Calculated properties

| Compound | Space group | Case | Functional | Remark | Result |
|---|---|---|---|---|---|
| Sb2SSeTe | - | neutral Se vacancy in a sheet, 20-atom cell | HSEsol | - | electron affinity 4.30 eV |
| 4H-Ag | P6_3/mmc | Cu on a lattice site (site 2 of 2), 1 in 36 | r²SCAN+SOC | - | density of states within about 0.4 eV of the Fermi level 0.266 states/eV per atom |
| ordered Cd0.2Zn0.8Se0.2Te0.8 | Cm | neutral vacancy on the Te sublattice (site 1 of 4), 30-atom cell, from the pure elements | PBEsol+D3(BJ) | doubtful: it includes the strain energy of another functional's geometry | formation energy 3.33 eV |
| Ti4SiN2 | Cmcm | neutral Ti-on-Si antisite, 42-atom cell, from the pure elements | BEEF-vdW | doubtful: it includes the strain energy of another functional's geometry | formation energy 3.04 eV |
| Nb6NiCu | I4/mmm | (100) surface, 9.3 Å film | r²SCAN+rVV10 | - | surface energy 2.48 J/m2 |
| AuAlGeSe4 | C2 | - | DFT-r2SCAN | - | calculated band gap 1.25 eV |
| KLaIn2Cl6 | R3 | neutral H in an interstitial position, 30-atom cell | DFT-r2SCAN | - | net spin moment of the cell 1 μB; largest spin moment on one atom 0.117 μB |
| Ag4PtCu3 | C2/m | - | vdW-DF2 | doubtful: it includes the strain energy of another functional's geometry | formation energy 0.18 eV/atom |
| CoTeBr | Pmmn | sheet, 1 layer | DFT (LDA) | - | net magnetic moment 0.00 μB/atom |
| CdHg3ZnTe5 | R3m | (11-20) surface, 6.8 Å film | DFT-PBEsol | - | calculated band gap 1.04 eV |
| Hf2ZrN | Pnna | (110) surface, 9.4 Å film | DFT-HSE06 | - | work function 3.21 eV |
| La2Pd3ZnGe4 | C222 | Sn substituting for Ge (site 2 of 3), 1 in 12 | optB88-vdW | - | density of states within about 0.4 eV of the Fermi level 0.416 states/eV per atom |
| Cu2ZnSnS4 | I-42m | Ca substituting for Sn, 1 in 4 | DFT-HSE06 | - | calculated widest gap near the Fermi level 1.203 eV; calculated gap between filled and empty levels 0.000 eV |
| HgCu2SbS4 | Fmm2 | - | PET-OMat-S (machine-learned potential) | - | volume 22.5 Å³/atom |
| Cu | - | As on a lattice site, 1 in 27 | DFT-r2SCAN | doubtful | substitution energy 0.32 eV |
| LiRuO3 | C2/m | - | N12 | - | density of states within about 0.4 eV of the Fermi level 0.492 states/eV per atom |
| Hf2AlC MAX phase (10-10) | P6_3/mmc | 11.2 Å film | r²SCAN+D3(BJ) | - | density of states within about 0.2 eV of the Fermi level 0.500 states/eV per atom |
| ordered Sn0.0625Ge0.75Si0.1875 | Pm | Al substituting for Ge (site 9 of 12), 1 in 24 | DFT-PBEsol | - | calculated gap between filled and empty levels 0.000 eV |
| ZrInSb2 (010) | Amm2 | 7.9 Å film | SCAN+rVV10 | - | calculated band gap 0.00 eV |
| VCu2 | I4/mmm | (101) surface, 9.8 Å film | WC | doubtful: it includes the strain energy of another functional's geometry | surface energy 2.26 J/m2 |
| BaNiO3 | P6_3mc | Al substituting for Ni, 1 in 6 | vdW-DF2 | - | calculated widest gap near the Fermi level 1.336 eV; calculated gap between filled and empty levels 0.000 eV |
| ordered Zr1.25Ti0.75N | Pmm2 | neutral O in an interstitial position, 36-atom cell, from the pure elements | DFT-HSE06 | doubtful: it includes the strain energy of another functional's geometry | formation energy -4.67 eV |
| In2PSb | P-3m1 | neutral Sb vacancy (site 1 of 2), 36-atom cell, from the pure elements | DFT-r2SCAN | - | formation energy 0.15 eV |
| Cs3IrH6 | Fm-3m | (110) surface, 6.3 Å film | r²SCAN+D3(BJ)+SOC | - | ionization energy 2.46 eV |
| ordered VSe0.5S0.5 | Pmc2_1 | - | DFT-PBEsol | doubtful: two programs disagree under PBEsol | extinction coefficient at 589 nm 3.204 |
| BaAg2 (11-20) | P6/mmm | 14.4 Å film | HSE12 | - | work function 2.82 eV |
| Mg3HfTi2N6 (010) | C2/m | 13.8 Å film | HSEsol | - | calculated band gap 1.68 eV |
| La2Ni2Zn | C2/m | - | HSE12 | - | volume 20.6 Å³/atom |
| Sc4Ag2CuAl | R-3m | Mg substituting for Ag, 1 in 8 | DFT-PBEsol | - | substitution energy 0.54 eV |
| Ta3SiGe5 | C2 | - | DFT-r2SCAN | - | density 10.94 g/cm³; mean distance to the nearest neighbour 2.628 Å; lattice constant a 4.941 Å; lattice constant b 8.553 Å; lattice constant c 6.711 Å; β of the conventional cell 90.08 ° |
| wurtzite LiBr | P63mc | (10-10) surface, 3.6 Å film | PBEsol+D3 | - | surface energy 0.26 J/m2 |
| Ni2CuTe6 | C2/m | - | HSE06+D3(BJ) | - | formation energy -0.23 eV/atom |